GeF$_{2}$ (P2$_{1}$2$_{1}$2$_{1}$), (001) face | r²SCAN+D4 | E$_{surf}$: 0.25 J m⁻²
stibioclaudetite (SbAsO$_{3}$), (010) face | r²SCAN+D4 | E$_{surf}$: 0.17 J m⁻²